DFT results

With HSE, we obtain for a complex of a Sc-on-Al substitution and a Si-on-Al substitution in 2H-AlN (charge 0, spin 1/2, about C1 symmetry, nucleus: Al with 4 N at 1.87 to 1.94 Å, 2.97 Å from the atom with the most spin) (remark: the isotropic part lacks core polarization) an isotropic hyperfine parameter a for ²⁷Al of 0.25 MHz and a ²⁷Al dipolar hyperfine coupling b (A_∥ = a_iso + 2b) of 6.54 MHz.

Calculations on a complex of a Mg-on-Al substitution and a N-on-O substitution in α-Al2O3 (R-3c, No. 167) (charge -1, spin 1/2, about C1 symmetry, nucleus: Al with 1 N at 1.86 Å and 5 O at 1.86 to 2.01 Å, 1.86 Å from the atom with the most spin) with PBEsol on HSE06 geometries (remark: the isotropic part lacks core polarization) yield an isotropic hyperfine parameter a for ²⁷Al of -31.2 MHz and a ²⁷Al dipolar hyperfine coupling b (A_∥ = a_iso + 2b) of 0.72 MHz.